Computed values

crystal; case; theory; Si-Si distance (bond to the leaving group) [Å]; magnitude of the imaginary frequency [cm-1]
first transition state in the aqueous oxidation of the Si-Si bond of SiH-Si across the dimer of a nine-atom cage cut from Si(100) and capped with H (a cluster model of silicon) by HO2⁻; "3 further explicit waters, etchant at 1 mol/L, multistep oxidation; at this point: Si-O forms"; B3LYP-D4/C-PCM; 2.375; 84